Q: What does TASK give for an O vacancy with added 2 H near the interface of SiO2 on the polar faces of 4H-SiC (0.9 Å into a-SiO₂ from interface 1 (a-SiO₂ on Si-face (0001) 4H-SiC)) (remark: one site in one model; shallow levels aren't counted; the passivant doesn't stay bonded at the defect)?
A: The stable charge state in the p-type limit (EF at the top of the 4H-SiC valence band) is 2 e and the stable charge q for a Fermi energy at the 4H-SiC conduction-band edge is 0.00 e.